At the r²SCAN level, ZnAl (P4/nmm) shows a L* (CIELAB colour) of 92, a CIELAB a* of -2, a CIE b* of -4 and a chroma (C*$_{ab}$) of 4.